When neutral V<sub>Y</sub> (6-fold site) in rhombohedral Y<sub>3</sub>Se<sub>2</sub> (space group R-3m) (35-atom host supercell) is calculated with DFT (LDA), the near-Fermi-level density of states (DOS, window half-width ≈ 0.4 eV) is 0.857 states/eV per atom.

When Hf<sub>Al</sub> in tetragonal AlPt<sub>3</sub> (space group P4/mbm) (1 in every 8 substituted) is calculated with hybrid DFT (HSE06), the near-Fermi-level density of states (DOS, window half-width ≈ 0.4 eV) is 0.458 states/eV per atom.

We ran DFT (PBEsol) on Li<sub>Sc</sub> in rock-salt ScS (space group Fm-3m) (Li doping level: 25%) and found that its near-Fermi-level density of states (DOS, window half-width ≈ 0.4 eV) is 0.273 states/eV per atom.

When a neutral Te vacancy (site 2 of 4) in NbW3Se4Te4 (space group Pm) (24-atom cell) is calculated with r2SCAN+rVV10, the near-Fermi-level density of states (DOS, window half-width ≈ 0.4 eV) is 0.402 states/eV per atom.

When Lu<sub>Pt</sub> in Cr3Si-type PtTi<sub>3</sub> (1 in every 8 substituted) is calculated with SCAN+rVV10, the near-Fermi-level density of states (DOS, window half-width ≈ 0.4 eV) is 1.136 states/eV per atom.

When Hf<sub>Ta</sub> in cubic IrTa<sub>3</sub> (space group Pm-3n) (1 in every 24 substituted) is calculated with DFT (LDA), the near-Fermi-level density of states (DOS, window half-width ≈ 0.4 eV) is 0.560 states/eV per atom.

We ran hybrid DFT (HSE06) on Au substituting for Pd in Pt5Pd3 (space group R-3m) (1 in 12) and found that its near-Fermi-level density of states (DOS, window half-width ≈ 0.4 eV) is 1.174 states/eV per atom.

When Ni<sub>Pd</sub> (10-fold site) in hexagonal SnPdSc (space group P-62c) (1 in every 12 substituted) is calculated with r2SCAN+rVV10, the near-Fermi-level density of states (DOS, window half-width ≈ 0.4 eV) is 0.362 states/eV per atom.

We ran optB88-vdW on alpha-Sn (space group Fd-3m) and found that its near-Fermi-level density of states (DOS, window half-width ≈ 0.4 eV) is 0.116 states/eV per atom.

We ran DFT (PBEsol) on orthorhombic Au<sub>2</sub>Sc<sub>3</sub>Mg (space group Pmc2<sub>1</sub>) and found that its near-Fermi-level density of states (DOS, window half-width ≈ 0.4 eV) is 0.716 states/eV per atom.

We ran AM05 on cubic InAuNi<sub>4</sub> (space group F-43m) (remark: not the ground state; doubtful) and found that its near-Fermi-level density of states (DOS, window half-width ≈ 0.4 eV) is 1.071 states/eV per atom.

We ran rVV10 on PtTaNbTe6 (space group Cm) and found that its near-Fermi-level density of states (DOS, window half-width ≈ 0.4 eV) is 0.324 states/eV per atom, its shear modulus (VRH average) is 13.85 GPa, its VRH-averaged elastic modulus E is 36.56 GPa, its Γ-point frequency of the computational cell's topmost phonon branch is 225.2 cm⁻¹, its mixing enthalpy with respect to C2/m PtNb<sub>2</sub>Te<sub>6</sub> and C2/m PtTa<sub>2</sub>Te<sub>6</sub> is -0.045 meV/atom and its isotropic Poisson ratio (VRH) is 0.320.